{"formula": "ZB InP", "case": "As at the In position (AsIn), charge +2, atom: P with 1 As at 2.37 Å and 3 In at 2.65 Å, 2.4 Å from the defect", "xc": "DFT (r2SCAN)", "ground-state Bader charge of P [e]": -0.59, "change in P Bader charge relative to the perfect crystal [e]": 0.23}
{"formula": "3C-GaP", "case": "Ga vacancy (VGa), charge -3, atom: P with 3 Ga at 2.31 to 2.32 Å, 2.1 Å from the defect", "xc": "DFT (r2SCAN)", "ground-state Bader charge of P [e]": -0.67, "change in P Bader charge relative to the perfect crystal [e]": 0.13}